Simulation summary

When Zr3Ru2Fe in P4/mmm (at 12 GPa) is calculated with PBEsol, the volume is 15 Å³/atom. We ran M06-SX on Zr3Te2Se in R32 and found that its volume is 23 Å³/atom.